Simulation summary

Q: What does rSCAN give for In3N7Sc4 (#146)?
A: The formation energy is -1.21 eV per atom.

Q: What does DFT-HSE06 give for a neutral lanthanum-on-yttrium antisite defect in BC2LaY (#107) (25-atom supercell)?
A: The density of states within about 0.4 eV of the Fermi level is 0.220 states/eV per atom.

Task: estimate the DFT (LDA) result for Ga substituting for Al (site 3 of 4) in Ti5Mo3Al4N4 (P3m1) (8.33% Ga).
Answer: density of states within about 0.4 eV of the Fermi level 0.551 states/eV per atom

Q: What does DFT (LDA) give for Ag4Al3 (I4mm)?
A: The density of states within about 0.4 eV of the Fermi level is 0.332 states/eV per atom.

Task: estimate the DFT (LDA) result for Cu2NiTi (#11) (remark: doubtful: it includes the strain energy of another functional's geometry).
Answer: formation energy -0.15 eV per atom

Q: What does r2SCAN+SOC give for a tin dopant on a silicon site in C3N3Si2Ti8 (#164) (25% Sn substitution)?
A: The density of states within about 0.4 eV of the Fermi level is 0.324 states/eV per atom.

Task: estimate the DFT-r2SCAN result for a titanium dopant on a vanadium site (site 2 of 3) in Ba5O14V5 (#164) (1-in-5 replacement) (remark: doubtful: the run may have ended in a false, metastable or unconverged electronic or spin state).
Answer: density of states within about 0.4 eV of the Fermi level 0.281 states/eV per atom and spin polarisation near the Fermi level 92.74 %

Task: estimate the DFT-HSE06 result for an iron dopant on a cobalt site in CoGeLi2S4 (#7) (1-in-4 replacement).
Answer: computed widest gap near the Fermi level 2.837 eV, computed gap between filled and empty levels 2.837 eV, net spin moment of the cell 13 μB and largest spin moment on one atom 3.543 μB

Task: estimate the DFT-r2SCAN result for Ni5Pt3Si4 (#121).
Answer: formation energy -0.56 eV per atom

Task: estimate the HISS result for the (001) surface of ScFe4Si2 (P42/mnm) (5.6 Å film) (remark: doubtful).
Answer: work function 4.44 eV

Q: What does DFT-PBEsol give for a neutral aluminum-on-cobalt antisite defect in AlCoRu (#216) (24-atom supercell)?
A: The density of states within about 0.4 eV of the Fermi level is 0.927 states/eV per atom, the spin polarisation near the Fermi level is -1.74 %, the net spin moment of the cell is 15.08 μB and the largest spin moment on one atom is 1.669 μB.

Q: What does DFT-PBEsol give for a (100) slab of Co2Ni5Pd2 (#12) (5.1 Å thick film)?
A: The surface energy is 2.89 J/m².

Q: What does PET-OMat-S+D3(BJ) (machine-learned potential) give for a neutral titanium-on-magnesium antisite defect in In3Mg2S8Ti (#166) (28-atom host supercell, chemical potentials taken from the elemental phases)?
A: The formation energy is 0.92 eV.

Q: What does rVV10 give for Sb substituting for Zr in ZrS2 (P63mc) (1 in 8)?
A: The substitution energy is 4.69 eV.

Task: estimate the MACE-MPA-0 (machine-learned potential) result for As2Cd4Cs2KRbSb2 (#1).
Answer: volume 34.8 Å³ per atom

Q: What does DFT-PBEsol give for the (100) surface of Ga3NPSb (Imm2) (5.5 Å film) (remark: doubtful)?
A: The work function is 4.65 eV.

Task: estimate the optB88-vdW result for an arsenic dopant on a silicon site in Co3Si (#194) (1-in-6 replacement).
Answer: density of states within about 0.4 eV of the Fermi level 1.286 states/eV per atom

Q: What does DFT-HSE06 give for L12 Fe3Pt (remark: doubtful: the cells may be in different spin or electronic states, so their differences needn't come from the stated change)?
A: The density of states within about 0.4 eV of the Fermi level is 0.637 states/eV per atom and the spin polarisation near the Fermi level is -71.73 %.

Q: What does MGGAC give for an aluminum dopant on a gallium site in pyroxene-type BiGaO3 (25% Al substitution)?
A: The computed widest gap near the Fermi level is 2.676 eV and the computed gap between filled and empty levels is 2.676 eV.

Task: estimate the DFT-r2SCAN result for a zirconium dopant on a barium site in Ba2LaO6Ta (#148) (1-in-8 replacement).
Answer: computed widest gap near the Fermi level 3.258 eV and computed gap between filled and empty levels 0.933 eV

Q: What does DFT-r2SCAN give for a tin dopant on a hafnium site (13-fold site) in Hf5Te4 (#87) (1-in-15 replacement)?
A: The density of states within about 0.4 eV of the Fermi level is 0.507 states/eV per atom.

Task: estimate the SOGGA result for a (11-20) slab of In2P2Sr (#166) (4.1 Å thick film).
Answer: ionization potential 3.74 eV

Q: What does DFT-r2SCAN give for neutral interstitial copper in Ni3O6Pt (#146) (40-atom supercell) (remark: doubtful)?
A: The largest shift of a host atom is 0.385 Å.

Task: estimate the r2SCAN+SOC result for a lead dopant on a bismuth site in Bi2GeRh3 (#8) (1-in-12 replacement) (remark: doubtful: it includes the strain energy of another functional's geometry).
Answer: substitution energy 0.03 eV